Within r2SCAN, a pair made of substitutional As on the Si site and the C self-interstitial (As_Si–C_i) in 4H-SiC (4H polytype, charge 0, Cs symmetry, atom: the defect's C, with 1 C, 1 As and 3 Si as neighbours) is found to have an Einstein frequency along the stiffest axis (all other atoms fixed) of 1168 1/cm, a ν̃_E (intermediate-stiffness axis, all other atoms fixed) of 793 1/cm and an Einstein wavenumber along the softest principal axis (all other atoms fixed) of 349 1/cm.